Computed values

## TbFe₄C in #191
r²SCAN results
remark: 4f moments left out
largest atomic magnetic moment: 2.86 Bohr magnetons
magnetic polarization J: 0.00 T
abs((N_↑ − N_↓)/(N_↑ + N_↓)) at EF: 0.00 %
lowest energy among non-FM spin configurations, referenced to FM: -59 meV per magnetic atom

## defect chalcopyrite HgIn2Te4 in I-4
HSE06 with spin-orbit coupling where it matters, over all directions results
electron effective mass: 0.11 m₀

## AuSi in #74
r2SCAN+rVV10 results
average volume per atom: 19.5 Å³/atom

## Mn₅Co₆Ga in #65
r²SCAN results
density ρ: 8.45 g/cm3
decomposition energy (negative if stable): 53 meV/atom
cohesion energy: 4.09 eV per atom
DOS at the Fermi level: 0.59 per eV per atom